{"formula": "Ti2Pd9Te", "sg": "P4/mmm, no. 123", "xc": "r2SCAN", "optical reflectivity R at 450 nm [%]": 58, "optical reflectivity R at 550 nm [%]": 63, "optical reflectivity R at 633 nm [%]": 62, "optical reflectivity R at 650 nm [%]": 61}
{"formula": "Mn4SiO4(TeO3)Cl2", "sg": "P21/m, no. 11", "xc": "r²SCAN+U+rVV10 shifted to the HSE06 gap", "n (E ∥ b, λ = 589 nm)": 1.92, "refractive index n for 589 nm light polarised at 23° to the c axis": 1.93, "principal refractive index at 589 nm (19° from a)": 2.01}
{"formula": "PdGa6Al", "sg": "C2/m", "xc": "r2SCAN", "optical reflectivity R at 450 nm [%]": 74, "optical reflectivity R at 550 nm [%]": 73, "optical reflectivity R at 633 nm [%]": 72, "optical reflectivity R at 650 nm [%]": 72}
{"formula": "C9H17Cl4N3O5Pt", "sg": "P-1, no. 2", "xc": "r²SCAN+rVV10", "average atomic basin volume of nitrogen from Bader analysis [Å3]": 10.3, "average atomic basin volume of hydrogen from Bader analysis [Å3]": 4.3, "average atomic basin volume of platinum from Bader analysis [Å3]": 13.9, "average atomic basin volume of carbon from Bader analysis [Å3]": 9.4, "average atomic basin volume of oxygen from Bader analysis [Å3]": 16.5, "average atomic basin volume of chlorine from Bader analysis [Å3]": 29.7}